Calculated properties

formula & space group & system & functional & DOS within ~0.2 eV of E_F [states/eV per atom] & strain energy per atom [meV per atom] & uniaxial stress (tension positive) [GPa] \\
\hline
Sn₂GeSi & C2 & +2.4% uniaxial strain along [100] & PBEsol & 0.030 & 4.224 & 2.015 \\